First-principles data

Formula	Space group	Case	Method	Remark	ΔEf relative to the most stable Hf site (Mo-rich limit set by E_f = 0 for a native defect) [eV]	ΔEf relative to the most stable Hf site (Si-rich limit set by E_f = 0 for a native defect) [eV]	Relative formation energy of Hf (most stable site = 0) at chemical potentials midway between the two limits [eV]
molybdenum silicide (MoSi₂)	I4/mmm, No. 139	Hf incorporated on the Mo sublattice	RPBE	not checked against measurements	2.82	0.00	0.00